Simulation summary

With rev-vdW-DF2, we obtain for SiH3SiH2SiH2* on TaSi2(10-12) (Si-terminated) with 9.2 Cl per nm² pre-adsorbed (1.53 nm² cell) (remark: this method missed its lab check on clean surfaces; the surface itself rearranges; the layer rearranges into a higher form than its reference, and a lower one may exist; an adsorbed state may be short-lived; the layer has a lower arrangement that the search missed; may include a further rebuilding of the surface; the layer is metastable) a coverage-induced change in adsorption energy from the clean surface (positive if weaker) of 2.22 eV.
Calculations on SiHI2 adsorbed on Si-terminated CoSi2(111) carrying 3.4 preadsorbed C2H5C5H4 per nm² (1.49 nm² cell) with RPBE//rev-vdW-DF2 (remark: the same calculation in rev-vdW-DF2 missed its lab check on clean surfaces; an adsorbed state may be short-lived; the layer has a lower arrangement that the search missed; the clean surface's cell may differ in width) yield a coverage-induced change in adsorption energy from the clean surface (positive if weaker) of 1.41 eV.
With RPBE//rev-vdW-DF2, we obtain for NH2NH adsorbed on the MeCp-precovered Ru(0001) surface (1.9 MeCp/nm²) (1.59 nm² cell) (remark: the same calculation in rev-vdW-DF2 missed its lab check on clean surfaces; the clean surface's cell may differ in width) a coverage-induced change in adsorption energy from the clean surface (positive if weaker) of 0.52 eV.
Calculations on single H atom on the Rh(111) surface bearing 2.5 MeC(NMe)2 per nm² (1.57 nm² cell, Me-amd: N,N'-dimethylacetamidinate) with optB88-vdW//rev-vdW-DF2 (remark: the same calculation in rev-vdW-DF2 missed its lab check on clean surfaces; the clean surface's cell may differ in width) yield a coverage-induced change in adsorption energy from the clean surface (positive if weaker) of 0.02 eV.
Calculations on RhCl(CO)2 adsorbed on Al/Rh-terminated RhAl(110) precovered with 4.0 C2H5 per nm² (1.01 nm² cell) with optB88-vdW//rev-vdW-DF2 (remark: the same calculation in rev-vdW-DF2 missed its lab check on clean surfaces; an adsorbed state may be short-lived; it may split as it lands) yield a coverage-induced change in adsorption energy from the clean surface (positive if weaker) of 0.28 eV.
Calculations on adsorbed SiH3N(CH3)2 on iPr-dad-precovered (0.6 nm⁻²) Co/Si-terminated CoSi(100) (1.56 nm² cell, iPr-dad: 1,4-diisopropyl-1,4-diazabutadiene) with r²SCAN+rVV10//rev-vdW-DF2 (remark: the same calculation in rev-vdW-DF2 missed its lab check on clean surfaces; it may split as it lands; an adsorbed state may be short-lived; the slab's lower magnetic state isn't used; the clean surface's cell may differ in width) yield a coverage-induced change in adsorption energy from the clean surface (positive if weaker) of 0.04 eV.
With optB88-vdW//rev-vdW-DF2, we obtain for MoO2Br2(ads) on O-precovered Mo(321) with an O areal density of 10.8 × 10^14 cm⁻² (1.11 nm² cell) (remark: the same calculation in rev-vdW-DF2 missed its lab check on clean surfaces; the layer rearranges into a higher form than its reference, and a lower one may exist; an adsorbed state may be short-lived; it may split as it lands) a coverage-induced change in adsorption energy from the clean surface (positive if weaker) of 3.00 eV.
With optB88-vdW//rev-vdW-DF2, we obtain for Ti(CH3)Cl3 adsorbed on Si-terminated C54-TiSi2(111) precovered with 8.8 CH3 per nm² (1.36 nm² cell) (remark: the same calculation in rev-vdW-DF2 missed its lab check on clean surfaces; the surface itself rearranges; an adsorbed state may be short-lived; it may split as it lands; may include a further rebuilding of the surface; it binds differently on the clean surface) a coverage-induced change in adsorption energy from the clean surface (positive if weaker) of 0.56 eV.
Calculations on SiH2I2/NbSi2(10-12) (Si termination, CH3O precoverage 7.8 nm⁻²) (1.53 nm² cell) with optB88-vdW//rev-vdW-DF2 (remark: the same calculation in rev-vdW-DF2 missed its lab check on clean surfaces; the surface itself rearranges; it may split as it lands; an adsorbate has partly split; an adsorbed state may be short-lived; it binds differently on the clean surface) yield a coverage-induced change in adsorption energy from the clean surface (positive if weaker) of 0.97 eV.
With optB88-vdW//rev-vdW-DF2, we obtain for Ir(acac)(CO)2 adsorbed on the (111) surface of Ir precovered by Zn at 15.5 per nm² (1.61 nm² cell, acac: acetylacetonate) (remark: the same calculation in rev-vdW-DF2 missed its lab check on clean surfaces; it binds differently on the clean surface) a coverage-induced change in adsorption energy from the clean surface (positive if weaker) of 1.91 eV.
Calculations on SiH3SiHSiH3 adsorbed on Si-terminated tetragonal MoSi2(112) precovered with 2.4 (CH3)3CN per nm² (1.65 nm² cell) with rev-vdW-DF2 (remark: this method missed its lab check on clean surfaces; the layer rearranges into a higher form than its reference, and a lower one may exist; the clean surface's cell may differ in width) yield a coverage-induced change in adsorption energy from the clean surface (positive if weaker) of 0.61 eV.
Calculations on Al(CH3CH(CH2)CH3)3 adsorbed on Al/Ni-terminated NiAl(110) precovered with 2.4 Me-amd per nm² (1.64 nm² cell, Me-amd: N,N'-dimethylacetamidinate) with optB88-vdW//rev-vdW-DF2 (remark: the same calculation in rev-vdW-DF2 missed its lab check on clean surfaces; it may split as it lands; an adsorbed state may be short-lived; it binds differently on the clean surface) yield a coverage-induced change in adsorption energy from the clean surface (positive if weaker) of 0.25 eV.
Calculations on PF3 adsorbed on Si-terminated PtSi(011) (axes b < a < c) precovered with 10.1 Si per nm² (1.58 nm² cell) with optB88-vdW//rev-vdW-DF2 (remark: the same calculation in rev-vdW-DF2 missed its lab check on clean surfaces; it binds differently on the clean surface) yield a coverage-induced change in adsorption energy from the clean surface (positive if weaker) of 0.10 eV.
With rev-vdW-DF2, we obtain for WBr5 adsorbed on Si-terminated tetragonal WSi2(112) precovered with 6.4 Cl per nm² (1.24 nm² cell) (remark: this method missed its lab check on clean surfaces; the surface itself rearranges; the layer rearranges into a higher form than its reference, and a lower one may exist; the layer has a lower arrangement that the search missed; may include a further rebuilding of the surface; it binds differently on the clean surface) a coverage-induced change in adsorption energy from the clean surface (positive if weaker) of 2.73 eV.